HSE06 gives ZrPtSe2Te2 (P3m1) a D(E) averaged from about 0.4 eV below to about 0.4 eV above EF of 0.245 states/eV per atom.

HSE06 gives the SrZnIn2Sn(100) surface (I4mm) (film thickness 9.5 Å) a calculated band gap of 0.00 eV.